crystal, symmetry, case, functional, remark, result
"methyl-terminated amorphous SiO2 with residual OH (2.8 Si-CH3 and 1.4 OH per nm²), a model of SiOCH", -, "reaction CF3C2H4SH → C3H4F3S* + H* (by S-H scission, opening one of the surface's Si-O bonds), 1.45 nm² supercell, gas pressure 10 Pa", transition-state theory on HSE06-D3(BJ)//r2SCAN+rVV10, r2SCAN+rVV10 missed its lab check on sticking probabilities; one patch of a glass that a learned potential made; the slab may have a lower form; with estimated vibrations, "log k (base 10, k in s⁻¹) for the surface reaction from the adsorbed state at 250 °C -2.0"
a-InGaZnO4, -, "Ga atom (bonded to 4 O; 2.42 Å from the defect) at interstitial H (charge -1; as a hydroxyl; nearest metals Zn at 2.1 Å, Ga at 2.4 Å, In at 2.5 Å, Zn at 2.6 Å and Zn at 2.7 Å)", r2SCAN, "not checked against measurements; a learned potential made the glass; metals trap two of the electrons, and in HSE06 such forms are almost never as stable as charge +1; includes a lasting rearrangement of the glass; without the cell's charged background, about 0.2 eV higher per unit of positive charge; with the core hole its sign may differ", initial-state Ga 1s core-level binding energy shift relative to the Ga average in the defect-free film 0.21 eV; initial-state Ga 1s core-level binding energy shift relative to the same atom in the defect-free structure 0.26 eV
otherwise H-terminated 4H-SiC(11-20), -, "reaction SiH3* → SiH2* + H* (decomposition of an adsorbed fragment; the group's H moves to a surface C atom that is bonded to its site) at two bonded surface atoms (Si-SiH3 and bare C), 1.07 nm² surface cell", rev-vdW-DF2//r2SCAN+rVV10, not checked against measurements, reaction energy -0.56 eV
ruthenium aluminide, "Pm-3m, cubic", "mode I cleavage on (111), complementary Ru- and Al-terminated surfaces, initial interplanar distance 0.86 Å at the cleavage plane", PBEsol on rescaled r2SCAN geometries, not checked against measurements; may be of another magnetic state, "work of cleavage into two relaxed (1×1) surfaces 6.35 J/m2; rigid W_sep (both faces together, unrelaxed) 6.55 J/m2; σ_max of the rigid traction–separation curve (estimated at the r²SCAN peak position) 35.8 GPa"
clean molybdenum (110) versus OH-terminated amorphous SiO2 (4.1 OH/nm²), -, "initial uptake of MoCl5 after the inhibitor 1,3-dimethylimidazol-2-ylidene (100 Pa; a full layer wherever it stays), partial pressure of the precursor: 10 Pa", transition-state theory on optB88-vdW//r2SCAN+rVV10 (no better than guessing on published processes), "r2SCAN+rVV10 missed its lab check on sticking probabilities; first steps on ideal surfaces, not a film's selectivity; one patch of a glass that a learned potential made; the slab has a lower form; this approach missed its lab check on selectivity; uptake on Mo(110) may be too high; uptake on SiO2 may be too low", decadic logarithm of the uptake rate ratio r(Mo(110))/r(SiO2) at 250 °C 0.0; decadic logarithm of the uptake rate ratio r(Mo(110))/r(SiO2) at 400 °C 0.4
pair of neutral Re and Pt atoms in vacuum, -, "lowest-lying state found, classical elastic scattering, repulsive part of the interaction, Pt initially at rest, vs. Re lab kinetic energy", scalar-relativistic r2SCAN, not checked against measurements, Sn(E = 195 eV) 517 eV Å²; Sn(E = 586 eV) 1060 eV Å²; Sn(E = 1954 eV) 2160 eV Å²; Sn(E = 5863 eV) 3830 eV Å²
reaction Mo(N(CH3)2)4* + O* → Mo(CH3NCH2)(N(CH3)2)3* + OH* on Mo(110) precovered with 9.1 O per nm², -, surface cell area 1.75 nm², r2SCAN+rVV10//rev-vdW-DF2, the same calculation in rev-vdW-DF2 missed its lab check on clean surfaces' barriers, Ea relative to separately adsorbed reactants 1.24 eV
β-silicon nitride, -, "V_Si center, q = -4", r2SCAN, -, QTAIM charge of a single Si atom 0.5 Å away from the defect centre 3.07 e; QTAIM charge of a single N atom 1.1 Å away from the defect centre -2.22 e; QTAIM charge of a single N atom 1.8 Å away from the defect centre -2.30 e; mean Bader charge on 2 N atoms at 2.1 Å from the defect centre -2.31 e; QTAIM charge of a single Si atom 2.7 Å away from the defect centre 3.08 e; QTAIM charge of a single N atom 3.0 Å away from the defect centre -2.23 e
gas-phase reaction [BH2Br]2 → 2 BH2Br, -, -, a collision-limit estimate on PBE0-D3(BJ), not checked against measurements, log10 of the upper limit to the high-pressure-limit rate constant (s⁻¹) at 200 °C 5.7; log10 of the upper limit to the high-pressure-limit rate constant (s⁻¹) at 300 °C 7.9; log10 of the upper limit to the high-pressure-limit rate constant (s⁻¹) at 400 °C 9.4
gas-phase dissociation Ga(CH2SiMe3)Cl2 → GaCl2 + CH2SiMe3, -, -, ωB97M-V//ωB97X-D3(BJ), not checked against measurements, dissociation energy at 0 K 3.30 eV
substitutional Hf atom in the top layer of Pd(111), -, -, r2SCAN+rVV10 on rescaled rev-vdW-DF2 geometries, the same calculation in rev-vdW-DF2 missed its lab check on pure metals, reaction energy ΔE for host + Hf(s) → Hf-substituted host + Pd(s) -3.72 eV; ΔE_seg (this site minus the equivalent site at 4.5 Å depth) 0.64 eV
rutile TiO2 with 2 Ti replaced by Nd and 1 oxygen vacancy in a supercell of 16 formula units, -, "most stable of the configurations tested, unstressed P1 structure, axes as in ideal rutile with a ≤ b", LDA, "the same calculation in r2SCAN+rVV10 missed its lab check; the rutile cell is partly reconstructed; the rutile cell can't hold a distortion that may lower it; the cell is polar, so this may be a frozen ferroelectric's response; undoped rutile TiO2 comes out much too soft", a-axis soft-mode frequency 210 cm^-1; frequency of the b-polarised soft phonon 61 cm^-1; soft TO mode frequency for E ∥ c 50 cm^-1; soft-mode fraction of the ionic dielectric constant along a 0.11; ratio of the soft-mode dielectric strength to the ionic permittivity along b 0.17; relative contribution of the soft mode to the lattice dielectric constant along c 0.39